Calculated properties

When β-quartz GeO2 (P6222) is calculated with LAK (remark: doubtful: it includes the strain energy of another functional's geometry), the formation energy is -1.71 eV atom⁻¹. In experiments on GeO2 (amorphous), the formation enthalpy is -128.3 kcal/mol (298 K, glass).
When Co$_{3}$FeO$_{16}$P$_{4}$ (Pm) is calculated with PBE+U, the formation energy is -2.14 eV atom⁻¹.
We ran DFT (PBEsol) on CdS$_{2}$TeZn$_{2}$ (P3m1) and found that its formation energy is -0.55 eV atom⁻¹.
We ran DFT-LDA on VTa2NbO8 (Pmmm) (remark: doubtful: it includes the strain energy of another functional's geometry) and found that its formation energy is -2.90 eV atom⁻¹.
We ran r2SCAN meta-GGA on Al$_{2}$N$_{3}$Y (Cmcm) and found that its formation energy is -1.26 eV atom⁻¹.
When Ge$_{3}$Mo$_{2}$Si$_{5}$W$_{2}$ (Amm2) is calculated with r2SCAN meta-GGA, the formation energy is -0.21 eV atom⁻¹.
We ran r2SCAN meta-GGA on CoMnV$_{2}$ (P4/mmm) (remark: doubtful: it includes the strain energy of another functional's geometry) and found that its formation energy is -0.14 eV atom⁻¹.
We ran SevenNet-l3i5 (machine-learned potential) on CaHfO$_{6}$SrTi (Pmm2) and found that its formation energy is -3.22 eV atom⁻¹.
When AlC$_{2}$Ga$_{2}$ (I4/mmm) is calculated with MACE-MPA-0 (machine-learned potential) (remark: doubtful: it relaxed to a cell whose proportions differ from the given one's by over 8%), the formation energy is 0.75 eV atom⁻¹.
When Al3P2As (P3m1) is calculated with PET-OMat-S (machine-learned potential), the formation energy is -0.57 eV atom⁻¹.
When MgY2Te4 (P-6m2) is calculated with MS2 (remark: doubtful: it includes the strain energy of another functional's geometry), the formation energy is -1.06 eV atom⁻¹.
We ran PBE+D3 on In4TeSeS2 (P3m1) (remark: doubtful: it includes the strain energy of another functional's geometry) and found that its formation energy is -0.52 eV atom⁻¹.
We ran DFT-LDA on Fe3Co2Ni (P4/mmm) and found that its formation energy is 0.07 eV atom⁻¹.
When AlInSe$_{3}$ (R3c) is calculated with r²SCAN+D3(BJ) (remark: doubtful: it includes the strain energy of another functional's geometry), the formation energy is -0.76 eV atom⁻¹.
We ran SevenNet-l3i5 (machine-learned potential) on BaCNa$_{4}$S (P$\bar{6}$m2) and found that its formation energy is 0.09 eV atom⁻¹.
When B2NSb (P-6m2) is calculated with rev-vdW-DF2, the formation energy is 1.55 eV atom⁻¹.
We ran MACE-MPA-0 (machine-learned potential) on Co$_{6}$NbTi (P4/mmm) and found that its formation energy is -0.21 eV atom⁻¹.
When CdClGaS$_{2}$ (P2/m) is calculated with MACE-MPA-0 (machine-learned potential), the formation energy is -0.59 eV atom⁻¹.
When La2LuScO6 (Pm) is calculated with WC (remark: doubtful: it includes the strain energy of another functional's geometry), the formation energy is -3.58 eV atom⁻¹.
When O$_{8}$Si$_{3}$Zr (R3m) is calculated with r2SCAN meta-GGA (remark: doubtful: it includes the strain energy of another functional's geometry), the formation energy is -3.08 eV atom⁻¹.
When Mg5Zn2O7 (I4/mmm) is calculated with DFT (PBE), the formation energy is -2.32 eV atom⁻¹.
When Sb$_{8}$Se$_{9}$Te$_{3}$ (Pm) is calculated with optB88-vdW (remark: doubtful: it includes the strain energy of another functional's geometry), the formation energy is -0.17 eV atom⁻¹.
When MgO$_{7}$Zn$_{6}$ (Imm2) is calculated with r²SCAN+D4 (remark: doubtful: it includes the strain energy of another functional's geometry), the formation energy is -1.86 eV atom⁻¹.
When AlGa$_{5}$N$_{6}$ (R3) is calculated with PBE+D3(BJ) (remark: doubtful: it includes the strain energy of another functional's geometry), the formation energy is -0.65 eV atom⁻¹.